Formula & Space group & System & Method & Result \\
\hline
tetragonal VCr$_4$Ir$_5$ & No. 123 & substitutional cobalt on the iridium site (Co$_{\mathrm{Ir}}$) (site 3 of 3), with 20% cobalt & vdW-DF-C09 & DOS near E$_F$ (about ±0.4 eV) 1.090 states/eV per atom \\
L12 MnNi$_3$ & - & substitutional lead on the manganese site (PbMn), 1 of 8 replaced & DFT-r2SCAN & DOS near E$_F$ (about ±0.4 eV) 0.605 states/eV per atom; spin polarisation in the vicinity of the Fermi level -32.68 %; net spin magnetic moment per cell 39.57 μB; largest local spin magnetic moment μ$_{spin}$ 3.678 μB \\
rhombohedral W$_2$MoSi$_5$C$_8$ & No. 160 & - & DFT-HSE06 & DOS near E$_F$ (about ±0.4 eV) 0.235 states/eV per atom \\
tetragonal CoCuIn$_2$ & No. 123 & substitutional gold on the copper site (AuCu), 1 of 8 replaced & DFT-PBEsol & DOS near E$_F$ (about ±0.4 eV) 0.489 states/eV per atom; net spin magnetic moment per cell 0.000 μB; largest local spin magnetic moment μ$_{spin}$ 0.722 μB \\